DFT results

With PET-OMAD-S (machine-learned potential), we obtain for ZrCs2Br3Cl3 [P1, no. 1] a V/N of 32.6 Å3/atom.
With MS-B86bl, we obtain for SrCu2Al3 [P6/mmm] an enthalpy of formation of -0.28 eV/atom.
With hybrid DFT (HSE06), we obtain for PbZnCu2S4 [I-42m, no. 121] a V/N of 20.8 Å3/atom.
Calculations on MnCo2S4 [P-1] with DFT (PBEsol) (remark: not the ground state) yield a magnetic moment of 0.01 Bohr magnetons per atom.
Calculations on molybdenum diarsenide [C2/m, no. 12] (at 20 GPa) with optPBE-vdW yield a mean density of states in a window of roughly ±0.2 eV centred on EF of 0.308 states/eV per atom.
With hybrid DFT (HSE06), we obtain for AgZnInS3 [Cm] (on the lattice of AgCdInS3) a calculated lowest direct band-gap energy E_dir of 1.398 eV.
Calculations on ZnSr2O2Br2 [C2/m, no. 12] (-0.5% biaxial strain in the (100) plane) with r²SCAN+D3(BJ)-ATM yield a mean high-frequency relative permittivity of 3.513 and a zero-frequency electronic refractive index (directional average) of 1.874.
With PET-OMat-S (machine-learned potential), we obtain for In3P2Sb [I-4m2, no. 119] a lowest optical-branch frequency at the BZ center (negative for an imaginary mode) of 44.60 cm-1, an isotropic average of the lattice thermal conductivity tensor at 300 K of 10.85 W/mK, a 300 K lattice thermal conductivity (LTC) transverse to the c axis of 12.25 W/mK and an average lattice thermal conductivity of the isotopically pure crystal at 300 K of 10.90 W/mK.